Simulation summary

gas-phase ligand exchange SiH3N(CH3)2 + Al(CH3)3 → SiH3CH3 + Al(N(CH3)2)(CH3)2
functional: ωB97M-V//ωB97X-D3(BJ)
κ_Eckart (highest TS, 100 °C): 1.1
κ_Eckart (highest TS, 200 °C): 1
κ_Eckart (highest TS, 300 °C): 1
κ_Eckart (highest TS, 400 °C): 1

homogeneous gas reaction in which RhCl(CO)2 oxidatively adds CH4 to afford RhH(CH3)Cl(CO)2
functional: ωB97M-V//ωB97X-D3(BJ)
κ_Eckart (highest TS, 100 °C): 1.5
κ_Eckart (highest TS, 200 °C): 1.3
κ_Eckart (highest TS, 300 °C): 1.2
κ_Eckart (highest TS, 400 °C): 1.1